r2SCAN on HSE06 geometries run on rutile SnO2 (space group P42/mnm), Ru on Sn's site, charge 0, spin 1, about D2h symmetry, nucleus: Sn with 6 O at 2.06 to 2.07 Å, 3.19 Å from the atom with the most spin, mean of 2 alike (remark: the isotropic part lacks core polarization) finished: a_iso(¹¹⁹Sn) = 124 MHz, anisotropic part (A∥ − a)/2 of the ¹¹⁹Sn hyperfine interaction = 1.14 MHz